{"formula": "Ti", "sg": "P6/mmm, hexagonal", "xc": "DFT (PBE)", "N(E) within ~0.2 eV of EF [states/eV per atom]": 0.984, "Fermi-surface average of vF [10⁵ m/s]": 2.200}